Relaxed structures from a DFT study of the reaction Cu(iPr-amd)* → Cu(CH3CH(CH2)NC(CH3)NCH(CH3)CH3)* + H* on Al-terminated θ-CuAl2(001) precovered with 16.4 H per nm²

They can include metastable forms and reference structures, such as a clean host or a free molecule. Learned potentials proposed many of the starting structures, and made any amorphous part.

A slab (Al80Cu30H30), relaxed in rev-vdW-DF2 with the first 60 atoms held:
140
Lattice="13.5152 0 0 0 13.5152 0 0 0 25" pbc="T T F"
Al 2.275 0.068 6
Al 5.474 0.428 6
Al 13.447 2.275 6
Al 3.131 2.635 6
Al 7.681 2.771 6
Al 10.88 3.131 6
Al 5.338 4.978 6
Al 8.537 5.338 6
Al 13.087 5.474 6
Al 2.771 5.834 6
Al 10.744 7.681 6
Al 0.428 8.041 6
Al 4.978 8.177 6
Al 8.177 8.537 6
Al 2.635 10.384 6
Al 5.834 10.744 6
Al 10.384 10.88 6
Al 0.068 11.24 6
Al 8.041 13.087 6
Al 11.24 13.447 6
Cu 0 0 7.218
Cu 9.461 1.352 7.218
Cu 5.406 2.703 7.218
Cu 1.352 4.055 7.218
Cu 10.812 5.406 7.218
Cu 6.758 6.758 7.218
Cu 2.703 8.109 7.218
Cu 12.164 9.461 7.218
Cu 8.109 10.812 7.218
Cu 4.055 12.164 7.218
Al 3.987 0.924 8.435
Al 7.186 1.284 8.435
Al 11.736 1.419 8.435
Al 1.419 1.779 8.435
Al 9.393 3.627 8.435
Al 12.591 3.987 8.435
Al 3.627 4.122 8.435
Al 6.826 4.482 8.435
Al 1.284 6.33 8.435
Al 4.482 6.69 8.435
Al 9.033 6.826 8.435
Al 12.232 7.186 8.435
Al 6.69 9.033 8.435
Al 9.889 9.393 8.435
Al 0.924 9.529 8.435
Al 4.122 9.889 8.435
Al 12.096 11.736 8.435
Al 1.779 12.096 8.435
Al 6.33 12.232 8.435
Al 9.529 12.591 8.435
Cu 0 0 9.653
Cu 9.461 1.352 9.653
Cu 5.406 2.703 9.653
Cu 1.352 4.055 9.653
Cu 10.812 5.406 9.653
Cu 6.758 6.758 9.653
Cu 2.703 8.109 9.653
Cu 12.164 9.461 9.653
Cu 8.109 10.812 9.653
Cu 4.055 12.164 9.653
Al 3.107 2.583 10.837
Al 7.732 2.8 10.792
Al 5.227 5.032 10.768
Al 8.569 5.392 10.777
Al 10.799 7.689 10.811
Al 8.128 8.559 10.818
Al 10.37 10.847 10.847
Al 5.396 0.442 10.875
Al 13.471 2.263 10.883
Al 13.093 5.467 10.892
Al 2.683 5.868 10.903
Al 0.452 8.086 10.903
Al 4.962 8.124 10.901
Al 2.644 10.343 10.898
Al 5.851 10.73 10.87
Al 0.045 11.263 10.867
Al 8.016 13.076 10.881
Al 2.252 13.497 10.883
Al 11.253 13.45 10.875
Al 10.84 3.138 10.954
Cu 0.031 0.015 12.146
Cu 9.459 1.315 12.122
Cu 5.399 2.744 12.092
Cu 1.318 4.062 12.144
Cu 10.864 5.435 12.08
Cu 6.809 6.771 12.096
Cu 12.212 9.513 12.136
Cu 4.039 12.038 12.118
Cu 2.716 8.076 12.181
Cu 8.097 10.843 12.154
Al 6.99 4.494 12.827
H 9.557 8.372 12.876
Al 7.104 1.321 13.069
Al 3.565 4.119 13.117
H 4.706 13.126 13.054
H 9.867 5.31 13.34
Al 11.904 7.362 13.325
Al 7.071 8.911 13.344
Al 11.664 1.119 13.381
Al 1.152 1.908 13.433
Al 12.667 4.307 13.437
Al 10.104 9.953 13.449
Al 9.245 12.709 13.441
H 2.765 1.203 13.492
Al 1.549 6.245 13.476
Al 9.017 6.916 13.51
Al 4.684 7.008 13.468
Al 0.838 9.205 13.486
Al 3.814 9.924 13.462
Al 12.53 11.677 13.479
Al 6.206 11.885 13.468
Al 1.953 12.434 13.483
H 1.281 10.856 13.56
H 10.777 11.9 13.625
H 12.181 2.691 13.709
H 5.466 9.34 13.739
H 13.432 6.769 13.795
H 4.315 5.371 13.896
H 6.773 13.446 13.911
Al 4.268 1.729 14.045
Al 9.124 2.727 14.095
H 8.098 4.167 14.051
H 10.651 7.252 14.513
H 7.635 1.98 14.609
H 3.522 3.216 14.603
H 8.01 8.115 14.578
H 11.429 0.477 14.835
H 2.129 5.993 14.948
H 0.784 2.058 14.979
H 12.672 4.828 14.951
H 4.917 7.425 14.999
H 0.641 8.745 15.003
H 10.085 9.911 15.041
H 3.278 10.122 14.955
H 5.935 11.381 14.96
H 12.911 11.494 15.017
H 2.19 12.876 14.994
H 8.811 12.937 14.964
H 4.864 1.023 15.335
H 10.057 3.071 15.33
